Calculated properties

1. SiBr3Cl_ads → SiBr3_ads + Cl_ads on silicon-terminated TaSi2(10-12): r2SCAN+rVV10//rev-vdW-DF2 (remark: the same calculation in rev-vdW-DF2 missed its lab check; only an estimate, as no saddle converged) transition-state energy relative to the adsorbed reactant 0.76 eV, saddle-point energy with respect to the gaseous reactant 0.24 eV
2. surface reaction SiF3N(CH3)2(a) → N(CH3)2(a) + SiF3(a) over Ni-terminated Ni2Si(100) (δ phase, axes b < a < c): RPBE//rev-vdW-DF2 (remark: DFT didn't follow the whole path) transition-state energy relative to the adsorbed reactant 1.20 eV, saddle-point energy with respect to the gaseous reactant 1.18 eV